GLLB-SC predicts that Ba₂ClP (R3̄m) has an electron effective mass m* of 0.51 m₀.

HISS gives AsO₆PSn (P312) a second-order elastic constant C13 of 71.48 GPa, a second-order elastic constant C33 of 201.6 GPa, a second-order elastic constant C44 of 41.17 GPa, an isotropic Poisson ratio (VRH) of 0.301, a polycrystalline longitudinal elastic wave velocity v_l of 6.971 km/s and a transverse wave speed c_T in a polycrystalline solid of 3.718 km/s.

PBEsol+SOC predicts that FeNb₅ (P4/mmm) (+1.6% biaxial strain parallel to (001), zero out-of-plane strain) has a magnetization M of 0.1 μB per atom.

DFT (PBEsol) gives BeBiO₃ (R3) (remark: without LO-TO splitting) an ω_max(Γ) of 808 1/cm.